formula	symmetry	system	method	result
Zn$_{2}$SiO$_{4}$-V	Imma	-3% equibiaxial strain in (001)	HSE06	longest center-to-vertex distance in the Si coordination polyhedron 1.675 Å; out-of-plane strain normal to (001) 4.299 %
orthorhombic C$_{2}$Si$_{3}$	Imma	P = 3 GPa	r2SCAN	longest center-to-vertex distance in the Si coordination polyhedron 1.895 Å; volumetric change -1.932 %
monoclinic Pd$_{3}$Si$_{4}$	C2/m	+1% equibiaxial strain in (001)	r2SCAN	longest center-to-vertex distance in the Si coordination polyhedron 2.781 Å; out-of-plane strain normal to (001) -1.067 %
triclinic Co$_{3}$RuNi$_{4}$Si$_{4}$	P$\bar{1}$	+1% equibiaxial strain in (100)	r2SCAN	longest center-to-vertex distance in the Si coordination polyhedron 2.881 Å; out-of-plane strain normal to (100) -0.873 %
orthorhombic ZnSiP$_{2}$	Pna2$_{1}$	-0.75% [100] uniaxial strain	HSE06	longest center-to-vertex distance in the Si coordination polyhedron 2.263 Å; mean transverse strain ε$_{trans}$ 0.165 %
monoclinic Pd$_{5}$Si$_{2}$	C2/c	P = 2 GPa	r2SCAN	longest center-to-vertex distance in the Si coordination polyhedron 2.692 Å; volumetric change -1.182 %
orthorhombic ordered Cu$_{3}$Si$_{0.5}$Ge$_{0.5}$	Pmm2	-2% [100] uniaxial strain	r2SCAN	longest center-to-vertex distance in the Si coordination polyhedron 2.652 Å; mean transverse strain ε$_{trans}$ 0.733 %
Co6SiGe3	Cm	-1.2% uniaxial strain along [001]	r2SCAN	longest center-to-vertex distance in the Si coordination polyhedron 2.461 Å; mean transverse strain ε$_{trans}$ 0.364 %
orthorhombic Ba$_{3}$Ge$_{2}$Si$_{2}$	Immm	P = 4.5 GPa	r2SCAN	longest center-to-vertex distance in the Si coordination polyhedron 2.426 Å; volumetric change -8.613 %
Sc5SiSe4S	C2/m	-2% biaxial strain in the (001) plane	r2SCAN	longest center-to-vertex distance in the Si coordination polyhedron 2.670 Å; out-of-plane strain normal to (001) 1.016 %
monoclinic ordered Y$_{2}$Si$_{2.5}$Ge$_{0.5}$	C2/m	-0.5% [001] uniaxial strain	r2SCAN	longest center-to-vertex distance in the Si coordination polyhedron 3.011 Å; mean transverse strain ε$_{trans}$ 0.094 %
orthorhombic tridymite (SiO$_{2}$)	C222$_{1}$	-1% [100] uniaxial strain	PBEsol	longest center-to-vertex distance in the Si coordination polyhedron 1.621 Å; mean transverse strain ε$_{trans}$ -0.173 %
orthorhombic Zr$_{2}$TiPt$_{4}$Si$_{4}$	Immm	+2.4% [010] uniaxial strain	r2SCAN	longest center-to-vertex distance in the Si coordination polyhedron 2.970 Å; mean transverse strain ε$_{trans}$ -0.662 %
monoclinic TiPtNi$_{2}$Si$_{4}$	Pm	-3% [001] uniaxial strain	r2SCAN	longest center-to-vertex distance in the Si coordination polyhedron 2.673 Å; mean transverse strain ε$_{trans}$ 1.131 %
MgCu2SiSe4	Pmn21	+1.5% biaxial strain in the (010) plane	r2SCAN	longest center-to-vertex distance in the Si coordination polyhedron 2.314 Å; out-of-plane strain normal to (010) -1.370 %
Ni2GeSi	P21/m	-1% biaxial strain in the (001) plane	r2SCAN	longest center-to-vertex distance in the Si coordination polyhedron 2.377 Å; out-of-plane strain normal to (001) 0.972 %